formula, case, theory, remark, quadrupole coupling C_Q of ⁷¹Ga [MHz]
non-crystalline InGaZnO4 formed by cooling at 3 kelvin per picosecond, "Ga atom (bonded to 4 O at 1.82 to 1.87 Å), melt-quench model no. 2, without defects", HSE06 on r2SCAN geometries, such values missed their lab check; a learned potential made the glass, 12.9
amorphous Ga2O3, "Ga atom (bonded to 4 O; 3.74 Å from the defect) at interstitial H (charge +1; as a hydroxyl; nearest metals Ga at 2.4 Å, Ga at 2.5 Å, Ga at 2.7 Å, Ga at 3.1 Å and Ga at 3.3 Å)", HSE06 on r2SCAN geometries, "such values missed their lab check; a learned potential made the glass; includes a lasting rearrangement of the glass; the sign means little, as η is near 1", 21.0
amorphous Ga-Zn-O with Ga:Zn = 5:1, "Ga atom (bonded to 4 O; 3.34 Å from the defect) at an O vacancy (charge +2; the missing O was bonded to 2 Ga and 2 Zn; nearest metals Ga at 2.2 Å, Ga at 2.4 Å, Zn at 2.5 Å, Zn at 2.7 Å and Ga at 3.0 Å)", LAK on r2SCAN geometries, such values missed their lab check; a learned potential made the glass; includes a lasting rearrangement of the glass, 15.3